MoK2Cl6 (Fm-3m) by GGA-PBE => ΔH_f -1.45 eV atom⁻¹ [experimental value: formation enthalpy -1475 kJ/mol (single crystal, 298 K)]
SnBrCl (Pmc21) by r²SCAN+rVV10 => ΔH_f -1.01 eV atom⁻¹
RhSmO3 (Pnma) by GGA-PBE => ΔH_f -2.10 eV atom⁻¹
InGaSe2 (R3m) by r²SCAN+rVV10 => ΔH_f -0.64 eV atom⁻¹
PbTh (P4/mmm) by r²SCAN => ΔH_f -0.42 eV atom⁻¹
TaCoTe2 (P21/c) by r²SCAN => ΔH_f -0.31 eV atom⁻¹
Sr2MnMoO6 (I4/mmm) by r²SCAN => ΔH_f -2.66 eV atom⁻¹
BiPbBa2O6 (R-3) by r²SCAN => ΔH_f -1.96 eV atom⁻¹